DFT results

Calculations on PtCuSn₂ in No. 58 (+3% biaxial strain parallel to (001)) with PBE yield an atomic volume of 20.5 Å^3/atom. With r2SCAN, we obtain for 4H-SiC (relaxed from P63mc) a theoretical lowest direct bandgap of 3.790 eV. In experiments on SiC (cubic, F-43m), the smallest direct gap is 6.0 eV (300 K). With PBE, we obtain for MnP-type FeAs (+3% biaxial strain parallel to (001)) (remark: doubtful) a DOS within ~0.2 eV of E_F of 0.333 states/eV per atom. With MACE-MPA-0 (machine-learned potential), we obtain for MgZnAl₄O₈ in No. 216 ([001] axis strained uniaxially by -1%) an atomic volume of 9.7 Å^3/atom. Calculations on rock-salt ErSb (+1% biaxial strain parallel to (111)) with LDA yield a net magnetic moment μ of 1.32 μ_B/atom. Calculations on LaScO₃ in No. 12 (under an applied pressure of 9 GPa) with PBE (remark: doubtful) yield an electron band mass of 1.44 m₀. With GLLB-SC, we obtain for Ga₄B₃P₇ in No. 8 ([001] axis strained uniaxially by +3%) an electron band mass of 0.33 m₀. With GW (G0W0@LDA), we obtain for B3 ZnO ([111] axis strained uniaxially by -3%) a theoretical band gap of 2.12 eV. In the lab, unstrained ZnO (zinc blende, F-43m) shows a band gap of 3.27 eV. Calculations on a nanosheet of InSbSe₃ with PBEsol yield a DOS within ~0.2 eV of E_F of 0.251 states/eV per atom. Calculations on TiGa₃N₄ in No. 221 with GFN1-xTB (tight binding) yield a bulk modulus of 118 GPa. With PBEsol, we obtain for Al2PAs in R3m (remark: without LO-TO splitting) a top zone-centre optical mode of 416 cm⁻¹. With PBEsol, we obtain for MnBi₂Se₄ in No. 12 (-1% biaxial strain parallel to (001)) a net magnetic moment μ of 0.71 μ_B/atom. Calculations on YSc₂N₃ in No. 12 (+1% biaxial strain parallel to (100)) with PET-OMat-S (machine-learned potential) yield an atomic volume of 12.8 Å^3/atom. Calculations on ZrSSe in No. 156 (+2.4% axial strain along [112̄0] at fixed cross-section) with PBE+D3(BJ) (remark: without LO-TO splitting) yield a top zone-centre optical mode of 301 cm⁻¹. With r2SCAN, we obtain for K₃Au₃Bi₂ in No. 187 a heat of formation of -0.08 eV per atom. Calculations on PtP₂ in No. 15 (cell parameters taken from NiP₂) with HSE06 (remark: doubtful) yield a theoretical band gap of 0.56 eV.